{"compound": "CdCl6LaRb", "space_group": "P-31c, No. 163", "method": "HSE06", "calculated least direct gap [eV]": 5.73, "calculated band gap with spin-orbit coupling [eV]": 5.72}
{"compound": "CuGd4LiO8", "space_group": "Cmmm, No. 65", "method": "HSE06", "calculated least direct gap [eV]": 2.33}